## LiMgCl3 (P21/m)
HSE06 results
calculated least direct gap: 6.93 eV

## Tl3AsS4 fangite
HSE06 results
calculated least direct gap: 2.22 eV
experiment: band gap 1.8 eV

## indium gallium selenide (InGaSe3) (P-3m1)
HSE06 results
calculated least direct gap: 0.78 eV

## bismuth orthoborate (R-3c)
HSE06 results
calculated least direct gap: 4.45 eV